Computed values

Within HSE06, rhombohedral Na2SrGeBr6 in R3, rhombohedral is found to have a volume of 32 Å³ per atom.
Within r2SCAN, rhombohedral tantalum niobium tungsten oxide (TaNb2WO6) in R3, rhombohedral is found to have a volume of 11 Å³ per atom.